Calculated properties

We ran DFT-r2SCAN on cadmium-site phosphorus (PCd) in hawleyite (cadmium sulphide) and found that its closest phosphorus–sulfur distance, charge state +3 is 2.08 Å and its off-centre displacement of the P atom at charge +3 is 0.01 Å.